When Si substituting for Co at the Σ9 (221)[1-10] symmetric tilt grain boundary in fluorite CoSi2 (GB solute coverage = 0.79 atoms nm⁻²) is calculated with DFT-r2SCAN (remark: not checked against measurements), the energy of segregation from the same kind of site in bulk CoSi$_{2}$ to the most stable site (negative if bound) is -0.22 eV.